Computed values

## (112̄0)-oriented AlZnAsTe surface (R3m, No. 160)
r2SCAN+rVV10 results
ionisation energy: 5.44 eV